According to r2SCAN, cubic iridium (Ir) (space group Fm-3m, cubic) (under a constant hydrostatic pressure of 8 GPa, in tension along [100], other stresses relaxed, stress and strain counted from the hydrostatic state) (remark: past the first instability in r2SCAN) has a smallest iridium–iridium separation at maximum stress between atoms that were neighbours at zero strain of 2.56 Å and a largest separation of initially neighboring iridium atoms at the highest stress reached of 2.99 Å.